Computed values

| compound | symmetry | case | functional | remark | ⁶⁹Ga isotropic hyperfine coupling [MHz] | axial hyperfine coupling constant b of ⁶⁹Ga (with A∥ = a + 2b) [MHz] |
|---|---|---|---|---|---|---|
| GaN (gallium nitride) | - | cobalt in an interstitial position, charge +1, spin 1, about C3v symmetry, nucleus: Ga with 4 N at 1.94 to 1.97 Å, 3.98 Å from the atom with the most spin, mean of 3 alike | HSE06 | the isotropic part lacks core polarization | 12.5 | 1.18 |
| InGaZnO4 | P2/m | Co on Ga's site, Ga and Zn ordered in rows, charge 0, spin 2, about Cs symmetry, nucleus: Ga with 5 O at 1.88 to 2.10 Å, 3.08 Å from the atom with the most spin | r2SCAN on HSE06 geometries | the isotropic part lacks core polarization; in a test radical the isotropic part was over 25% off the all-electron value | -11.1 | 0.42 |
| β-Ga2O3 | C2/m | Cr on Ga's site, charge +1, spin 1, on the Ga site with 6 O at a mean 2.00 Å, about Cs symmetry, nucleus: Ga with 4 O at 1.83 to 1.86 Å, 3.33 Å from the atom with the most spin, mean of 2 alike | HSE06 | the isotropic part lacks core polarization | 17.6 | 1.27 |
| GaP (gallium phosphide) | - | gallium vacancy, charge -2, spin 1/2, about C3v symmetry, nucleus: Ga with 4 P at 2.36 to 2.37 Å, 5.93 Å from the atom with the most spin, mean of 3 alike | PBEsol on HSE06 geometries | the isotropic part lacks core polarization | 7.90 | 2.18 |
| α-quartz silica | P3₂21 | pair made of substitutional gallium on the silicon site and substitutional boron on the silicon site, charge -1, spin 1/2, about C1 symmetry, nucleus: Ga with 4 O at 1.78 to 1.91 Å, part of the defect, 1.91 Å from the atom with the most spin | HSE06 | the isotropic part lacks core polarization | -76.5 | 1.84 |
| GaAs (gallium arsenide) | - | arsenic-on-gallium antisite defect, charge +1, spin 1/2, about Td symmetry, nucleus: Ga with 4 As at 2.44 to 2.47 Å, 2.47 Å from the atom with the most spin, mean of 12 alike | DD-PBE0 on HSE06 geometries | the isotropic part lacks core polarization | -8.89 | 0.69 |